Formula & System & Functional & Remark & Formation energy with E$_{F}$ at the electrode Fermi level, relative to N$_{2}$ molecules [eV] \\
\hline
interstitial N in a stack of monoclinic HfO2(010) between TiN(001) electrodes with 3.7 more O per nm² & 1.7 Å from the electrode's outer plane at interface 1, 9.4×10¹³ per cm² & DFT-PBEsol & one site in one model; not checked against measurements & 1.53 \\